Calculated properties

LDA predicts that a (100) slab of SnSiO4 (space group P-421m) (4.5 Å film) (remark: doubtful: it includes the strain energy of another functional's geometry) has a surface energy of 0.9 J m⁻².
MACE-MPA-0 (machine-learned potential) gives a (11-20) slab of ZnMgO2 (space group R3m) (4.9 Å film) a surface energy of 1.2 J m⁻².
LDA gives a (11-20) slab of wurtzite BeSe (space group P63mc) (14.6 Å film) (remark: doubtful: it includes the strain energy of another functional's geometry) a surface energy of 0.7 J m⁻².
r²SCAN predicts that a (010) slab of Zr3CN2 (space group Immm) (9.2 Å film) (remark: doubtful: it includes the strain energy of another functional's geometry) has a surface energy of 1.5 J m⁻².
GGA-PBEsol predicts that a (11-20) slab of NiAs-type PdSb (4.1 Å film) has a surface energy of 0.7 J m⁻².
LDA+U gives a (100) slab of FeTeS (space group Pmn21) (9.0 Å film) (remark: doubtful: it includes the strain energy of another functional's geometry) a surface energy of 1.3 J m⁻².
PET-OMat-S (machine-learned potential) predicts that the (101) surface of β-MoGe2 (space group I4/mmm) (6.2 Å film) has a surface energy of 1.5 J m⁻².
PET-OMat-S (machine-learned potential) predicts that a (110) slab of β-GaN (8.1 Å film) has a surface energy of 1.7 J m⁻².
GGA-PBE gives a (100) slab of ε-SnCu3 (space group Pmmn) (4.3 Å film) (remark: doubtful: it includes the strain energy of another functional's geometry) a surface energy of 1.0 J m⁻².
EAM (force field) gives a (110) slab of L10 CuAu (12.3 Å film) a surface energy of 1.4 J m⁻².
SCAN predicts that a (110) slab of ZnTe (4.3 Å film) (remark: doubtful: it includes the strain energy of another functional's geometry) has a surface energy of 0.3 J m⁻². Experimentally, it has a surface energy of 0.56 J/m² ((110) face, fracture energy, fracture experiments).
GGA-PBEsol gives the (11-20) surface of KBiO3 (space group R-3c) (12.1 Å film) (remark: doubtful: it includes the strain energy of another functional's geometry) a surface energy of 0.8 J m⁻².